First-principles data

Hf3ZrZn2N2 (Cm) by r²SCAN -> Hf–neighbour distance averaged over the 3 closest atoms 2.228 Å, Zr–neighbour distance averaged over the 3 closest atoms 2.314 Å